First-principles data

BaSrZrTiO6 in Pm / DFT-PBE / average distance d_avg from Zr to the 5 nearest atoms: 2.073 angstrom